We ran DFT-r2SCAN on GaRh2Fe7 (P4/mmm, No. 123) and found that its shear modulus is 87 GPa and its Young's modulus is 227 GPa.

When Ba2WRe2O12 (P-1) is calculated with DFT-r2SCAN, the computed band gap is 4.00 eV.

When PbAl5Mn4 (P4/nmm, No. 129) is calculated with DFT-r2SCAN, the net moment is 0.00 μB per atom.

We ran DFT-r2SCAN on Ru4Ca2SrSi4 (I4mm, No. 107) and found that its bulk modulus is 62 GPa.

We ran the study of a defect (r²SCAN+rVV10, along one configuration coordinate) on a P_S center in realgar (As4S4) (P2_1/c, No. 14) and found that its defect's Huang-Rhys factor is 8.3 and its room-temperature width of the acceptor's emission band is 0.24 eV.

When Ta7ThNiLa7O32 (P1, No. 1) is calculated with r²SCANh, the net moment is 0.00 μB per atom.

When a (411)-oriented surface of MoHf4Ge3 (I4/mcm, No. 140) is calculated with DFT-r2SCAN, the surface energy is 1.96 J/m².

When Rb2GeO3 (Cmc2_1, No. 36) is calculated with DFT-r2SCAN, the energy of formation is -1.87 eV per atom.

We ran DFT-r2SCAN on Ti4MgS8 (F-43m, No. 216) (remark: the magnetic order is undecided) and found that its largest atomic moment is 0.34 μB, its magnetisation is 0.00 T, its size of the spin polarisation at Fermi level is 0.00 % and its lead of parallel spins over the best other order is -2 meV per magnetic atom.

When MgTe2O5 (Pbcn, No. 60) is calculated with DFT-r2SCAN, the density is 5.11 g/cm³, the energy above competing phases is 10 meV/atom and the cohesive energy is 4.16 eV/atom.

When Li3LaC3N6 (R3c, No. 161) is calculated with DFT-r2SCAN, the volume is 13.4 Å³ per atom.

When InRb2AsTe (Pbcm, No. 57) is calculated with r²SCAN+rVV10, the energy of formation is -0.80 eV per atom.